| Formula | Symmetry | Case | Functional | Remark | Result |
|---|---|---|---|---|---|
| decomposition of MoO₂Br₂* to MoO₂Br* + Br* over silicon-terminated Mo₃Si(110) with preadsorbed molybdenum (17.7 atoms/nm²) | - | 1.35 nm² cell | rev-vdW-DF2 | - | Mo-Br distance in the transition state (breaking bond) 3.18 Å; magnitude of the transition state's imaginary frequency (rigid slab) 46 cm-1; net Bader charge on the adsorbate in the transition state -2.18 e; zero-point correction to the forward barrier -0.01 eV |
| Cr interstitial in hydrogenated amorphous silicon nitride (a-SiN:H, 20 at.% H) | - | charge +3, Fermi level at mid-gap, mean over cells' lowest sites | HSE06 on r2SCAN geometries | not checked against measurements; the glass is a bond-switching model; the glass settled further in some cells; the guest binds to a flaw of the glass in some cells | solution energy (against a free Cr atom) 0.89 eV |
| gas-phase protolysis Sc(Me-amd)Cp2 + HCl → Sc(Me-amd)CpCl + CpH | - | Me-amd: N,N'-dimethylacetamidinate | transition-state theory with Eckart tunneling on PBE0-D3(BJ)//ωB97X-D3(BJ) | the same calculation in ωB97M-V missed its lab check on rates; a lower saddle may exist | log10 of the rate constant in cm³ molecule⁻¹ s⁻¹ (100 °C, high-pressure limit) -17.5; log10 of the rate constant in cm³ molecule⁻¹ s⁻¹ (200 °C, high-pressure limit) -16.8; log10 of the rate constant in cm³ molecule⁻¹ s⁻¹ (300 °C, high-pressure limit) -16.2; log10 of the rate constant in cm³ molecule⁻¹ s⁻¹ (400 °C, high-pressure limit) -15.8 |
| TS1 structure for attack of HF on Ge(SiH₃)(OH)F-SiH₃ (a molecular model of SiGe) leading to Ge–Si cleavage in water | - | 3 further explicit waters, etchant at 1 mol/L, associative path; at this point: Ge-F forms and H transfer | ωB97M-V/SMD//B3LYP-D4 | - | Ge-Si Wiberg bond order (bond to the leaving group) 0.94; intrinsic atomic orbital charge on the central Ge 0.91 e; intrinsic atomic orbital charge on the leaving Si 0.44 e; Ge-F Wiberg bond order (forming bond) 0.19 |
| HfZrO4 | Pc | La on Hf's site next to W on Hf's site, polar orthorhombic phase, Hf and Zr in alternate (001) planes, charge -1, spin 1, about C1 symmetry, nucleus: Zr with 7 O at 2.03 to 2.26 Å, 3.45 Å from the atom with the most spin | r2SCAN on HSE06 geometries | not checked against measurements | quadrupole coupling eQVzz/h of ⁹¹Zr 20.9 MHz |
| cubic hafnium(III) nitride (HfN) | Fm-3m | vacancy-mediated germanium diffusion, on Hf's site, paired with a vacancy of Hf | r²SCAN | not checked against measurements | solute-vacancy binding energy (positive if they attract) 0.10 eV |
| amorphous oxide with a metal composition of In:Ga:Zn = 2:3:1 | - | O atom (bonded to 1 In and 2 Ga; to 1 In and 3 Ga without the defect; 2.94 Å from the defect) at an O vacancy holding one H (charge +1; as H on metal; the missing O was bonded to 1 In, 1 Ga and 1 Zn; nearest metals In at 1.7 Å, Zn at 2.1 Å, Ga at 2.4 Å, In at 3.2 Å and In at 3.4 Å) | r²SCAN | such values missed their lab check; a learned potential made the glass; includes a lasting rearrangement of the glass | quadrupole coupling C_Q of ¹⁷O 5.43 MHz; field-gradient asymmetry η 0.34 |
| hydroxylated (111) surface of bixbyite-type In₂O₃, bearing 3.4 bridging OH groups per square nanometre | - | reaction O-InCl2* + H2O → O-InCl(OH)* + HCl (co-reactant's ligand exchange; following O-H* + InCl3 → O-InCl2* + HCl; the grafted In is bonded to one O and one OH of the surface), 1.78 nm² cell | transition-state theory on HSE06-D3(BJ)//r2SCAN+rVV10 | r2SCAN+rVV10 missed its lab check on barriers; a higher saddle may lie on the way; the products lie above the transition state; the saddle may be that of another motion | log10 of the rate of crossing the barrier in s⁻¹ (from the gas at 1 Torr, per free site, 200 °C) -3.5; log10 of the rate of crossing the barrier in s⁻¹ (from the gas at 1 Torr, per free site, 300 °C) -2.3; log10 of the rate of crossing the barrier in s⁻¹ (from the gas at 1 Torr, per free site, 400 °C) -1.4; log10 of the rate constant of crossing the barrier in s⁻¹ (from the adsorbed state, 100 °C) -7.4; log10 of the rate constant of crossing the barrier in s⁻¹ (from the adsorbed state, 200 °C) -2.8; log10 of the rate constant of crossing the barrier in s⁻¹ (from the adsorbed state, 300 °C) 0.3 |
| wurtzite aluminium nitride | - | complex of an oxygen atom occupying a nitrogen lattice site and a lithium atom occupying an aluminum lattice site, charge 0, spin 1/2, about Cs symmetry, nucleus: N with 3 Al at 1.82 to 1.85 Å and 1 Li at 1.92 Å, 3.31 Å from the atom with the most spin, mean of 2 alike | PBEsol on HSE06 geometries | - | isotropic ¹⁴N hyperfine coupling a 3.79 MHz; axial ¹⁴N hyperfine coupling b (A∥ = a + 2b) 4.30 MHz; net spin on the atom (in its Voronoi cell) 0.089 electrons |
| zinc-blende gallium monoarsenide | - | gallium on the arsenic site, in its lowest form at each charge | HSE06 | - | relaxation volume (charge -2, Fermi level at the valence band top) 6.9 Å³; relaxation volume (charge -2, Fermi level at the conduction band bottom) -30.6 Å³; slope of the formation energy with tensile biaxial strain in the (001) plane (charge -2, Fermi level at the valence band top) -36 meV/%; slope of the formation energy with tensile strain under uniaxial stress along [110] (charge -2, Fermi level at the valence band top) -18 meV/% |
| surface reaction COH_ads → OH_ads + C_ads at the Si/Ti-terminated (0001) surface of Ti₅Si₃ | - | - | harmonic transition-state theory on rev-vdW-DF2 | this method missed its lab check on barriers; the program warned about an electronic state; an adsorbed atom has sunk below the surface | log10 of the backward rate constant in s⁻¹ (300 °C, per site at unit coverages) -31.5 |
| a-GaZnO (Ga:Zn = 5:1) | - | O atom (bonded to 2 Ga and 2 Zn; 2.80 Å from the defect) at interstitial H (charge -1; as H on metal; nearest metals Ga at 1.6 Å, Zn at 2.2 Å, Zn at 2.8 Å, Ga at 2.9 Å and Ga at 3.0 Å) | r²SCAN | not checked against measurements; a learned potential made the glass; usually not the lowest form at this charge; without the cell's charged background, about 0.2 eV higher per unit of positive charge; with the core hole its sign may differ | initial-state O 1s binding-energy shift (relative to its element's mean in the defect-free film) 0.13 eV; initial-state O 1s binding-energy shift (relative to the same atom without the defect) 0.20 eV |
| Ce-doped layered hexagonal ZnO with charge-compensating cation vacancies (Ce on 4.17%, vacancies on 4.17% of cation sites), layers held flat | - | stress-free, one quasi-random Zn44Ce2O48 cell | r²SCAN | not checked against measurements | lattice constant a 3.431 Å; lattice constant c 4.481 Å |
| Ge,Sn co-doped antipolar orthorhombic Pbca ZrO₂ with 3.12% Ge and 3.12% Sn on the cation sites | - | stress-free, one quasi-random Zr30GeSnO64 cell | HSE06 on r2SCAN+rVV10 geometries | not checked against measurements | energy relative to the polar Pca21 phase 13.6 meV per formula unit |
| wurtzite ZnO with titanium substituted on 4.17% of cation sites and a compensating cation-vacancy concentration of 4.17% of cation sites | - | stress-free, one quasi-random Zn44Ti2O48 cell, uniform polarization reversal through the layered hexagonal structure | PBEsol | not checked against measurements | switching barrier 83.2 meV per formula unit; energy of the reversed state relative to the start, with the dopants left in place 0.0 meV per formula unit; spontaneous polarization (half the charge switched along c) 84.4 μC/cm² |
| MoF₆ on NH/Mo(321) at a precoverage of 10.8 NH/nm² | - | 1.11 nm² cell | r2SCAN+rVV10//rev-vdW-DF2 | the same calculation in rev-vdW-DF2 missed its lab check on clean surfaces | adsorption energy (negative if bound) -3.22 eV |